Simulation summary

We ran r²SCAN+rVV10 on FeTeBr7 in P1, #1 and found that its heat of formation is -0.52 eV per atom.

When LuAgOSe in R-3m, #166 is calculated with r²SCAN+rVV10, the heat of formation is -2.06 eV per atom.

We ran DFT-r2SCAN on KLu2F7 in Cmmm, #65 and found that its calculated bandgap energy is 7.19 eV.

We ran r²SCAN+rVV10 on LaZrF7 in P21, #4 and found that its ρ is 3.94 g/cm³, its energy relative to the most stable decomposition products is 67 meV atom⁻¹ and its cohesive energy is 6.05 eV per atom.

We ran r²SCAN+U on SrCaCo2O5 in P1, #1 and found that its maximum local moment m_max is 2.81 μB, its magnetization is 0.10 T and its FM stabilisation energy against the most favourable competing order is -65 meV per magnetic atom.

When La2NiVO6 in P-1 is calculated with r²SCAN+U, the average volume per atom is 11.9 Å3/atom.

We ran HSEsol on Ag2ZnSiS4 in Pc and found that its average volume per atom is 20.3 Å3/atom.

We ran DFT-r2SCAN on Rb2Sr4PbBi2 in I4/mmm and found that its ρ is 4.49 g/cm³, its energy relative to the most stable decomposition products is -12 meV atom⁻¹ and its cohesive energy is 2.59 eV per atom.

When TmMg5Tl3 in Amm2, #38 is calculated with DFT-PBEsol, the f-electron excitation energy to the unoccupied bands in the Hubbard-I approximation is 5.2 eV.

When Cr5VS8 in F-43m, #216 is calculated with DFT-r2SCAN, the maximum local moment m_max is 3.36 μB, the magnetization is 0.87 T and the FM stabilisation energy against the most favourable competing order is 52 meV per magnetic atom.

We ran DFT-r2SCAN on CoMnS2 in R3m, #160 and found that its magnetic moment per atom is 0.00 Bohr magnetons per atom.

We ran r²SCAN+rVV10 on YCuBr4 in I41/a and found that its average volume per atom is 25.8 Å3/atom.